First-principles data

With HSE06, we obtain for Sr5Bi2Te2 [R3] a calculated min. direct gap of 1.81 eV and a calculated SOC-corrected band gap of 1.33 eV.
With the study of a defect in HSE06 (in r2SCAN+rVV10's lattice), we obtain for S vacancy in cinnabar (HgS) [P3121] a HSE06 donor ionization energy of 1.46 eV and a ΔE between deepest V_anion level and nearest band edge (HSE06) of 0.84 eV.
With r2SCAN+rVV10, we obtain for In10Ga4Se21 [P31c] a volumetric mass density of 5.37 g cm⁻³, a decomposition energy (negative if stable) of 20 meV atom⁻¹ and an energy of cohesion of 3.39 eV per atom.
With r²SCAN, we obtain for Zn2NiO4 [C2/m] a ΔEf of -1.33 eV per atom.
Calculations on AgScTe2 [P3m1] with r2SCAN+rVV10 yield a net spin moment of 0.00 μB/atom.
With r²SCAN, we obtain for Sc3Cu2Ga [Fd-3m] an atomic volume of 17.5 Å^3/atom.
With HSE06, we obtain for Ac2AlVO6 [I4/mmm] an atomic volume of 11.9 Å^3/atom.
Calculations on Ba9Hf7O21 [P4/mmm] with r²SCAN yield a net spin moment of 0.00 μB/atom.
Calculations on Mn6Ni5CuAl4 [R3m] with r²SCAN yield an atomic volume of 12.5 Å^3/atom.
Calculations on NaSc2Ti6Mo2N11 [R-3m] with r²SCAN yield a ΔEf of -1.56 eV per atom.
Calculations on the (101) surface of Ca2PdO3 [Immm] with r²SCAN yield an E_surf of 1.03 J/m².
Calculations on HfTa2Nb2W12Os2 [R-3m] with r²SCAN yield a ΔEf of -0.17 eV per atom.
Calculations on PrIF2 [P-3m1] with r2SCAN+rVV10 yield a volumetric mass density of 5.34 g cm⁻³.
Calculations on Mg2Ti5N8 [C2/m] with r²SCAN yield a bulk elastic modulus of 210 GPa.
With the study of doping limits (r2SCAN, against HSE06's band edges), we obtain for Pb4Zr3TiO12 [Pm] an n-type Fermi-level pinning position below the conduction band edge of 1.14 eV.
With r2SCAN+U, we obtain for TlAl7Cr7SnSb8O48 [P1] a shear modulus of 106 GPa and a tensile modulus of 276 GPa.
With HSE06, we obtain for Sr3GeO5 [P4/ncc] an atomic volume of 16.0 Å^3/atom.
Calculations on the (001) surface of Ti3Mo2Tc2 [I4/mmm] with r²SCAN yield an E_surf of 2.45 J/m².
With r²SCAN, we obtain for MgHf4N5 [I4/m] a bulk elastic modulus of 258 GPa.
Calculations on Zr2Pb [P63/mmc] with r²SCAN yield a volumetric mass density of 9.43 g cm⁻³, a decomposition energy (negative if stable) of 32 meV atom⁻¹, an energy of cohesion of 5.03 eV per atom and a density of states at the Fermi level of 0.33 per eV per atom.
Calculations on RaB2O4 [R3c] with r2SCAN+rVV10 yield a volumetric mass density of 5.15 g cm⁻³, a decomposition energy (negative if stable) of 22 meV atom⁻¹ and an energy of cohesion of 6.55 eV per atom.
Calculations on Sr2FeCrO5 [Pmc21] with r2SCAN+U yield a net spin moment of 0.00 μB/atom.
With r²SCAN, we obtain for Ni3ZnB [Pm-3m] an atomic volume of 10.7 Å^3/atom.
Calculations on the (011) surface of Ag8CuMg15Ga7SnS32 [P1] with r²SCAN yield an E_surf of 0.58 J/m².
Calculations on Ti3CoNi2Pt6 [P4/mmm] with r²SCAN yield a shear modulus of 124 GPa and a tensile modulus of 316 GPa.
Calculations on ZnSnS2 [Pnma] with HSE06+D3 yield a calculated band gap of 2.13 eV.
With r2SCAN+rVV10, we obtain for Nb2Sn3C [P-3m1] an atomic volume of 19.5 Å^3/atom.
With HSE06, we obtain for AlW(PO4)3 [R-3] a calculated min. direct gap of 3.79 eV.
With HSE06+D3, we obtain for NdCu3Se2S [Pnma] a volumetric mass density of 6.84 g cm⁻³.
Calculations on Sc3Ti4WTc4Ru4 [Fm-3m] with r²SCAN yield an atomic volume of 15.2 Å^3/atom.
With r2SCANh, we obtain for Sr4SiTeSe [I212121] a ΔEf of -1.41 eV per atom.
With r²SCAN, we obtain for the (001) surface of Pb2MoO5 [C2/m] an E_surf of 0.38 J/m².